Computed values

Calculations on the initial uptake of (ethylcyclopentadienyl)(pyrrolyl)ruthenium after the inhibitor bis(dimethylamino)dimethylsilane (100 Pa; a layer with a one-molecule gap in each cell wherever it stays, which leaves SiOCH with none) on bare Ru(0001) versus methylated amorphous SiO₂ (a model of SiOCH), with 2.8 Si-CH₃ and 1.4 OH per nm² (precursor at 10 Pa) with transition-state theory on optB88-vdW//r2SCAN+rVV10 (no better than guessing on published processes) (remark: r2SCAN+rVV10 missed its lab check on sticking probabilities; first steps on ideal surfaces, not a film's selectivity; one patch of a glass that a learned potential made; the slab may have a lower form; this approach missed its lab check on selectivity; uptake on Ru(0001) is rough) yield a log10 of the uptake selectivity for Ru(0001) over SiOCH (ratio of rates) at 150 °C of 10.0 and a log10 of the uptake selectivity for Ru(0001) over SiOCH (ratio of rates) at 350 °C of 3.5.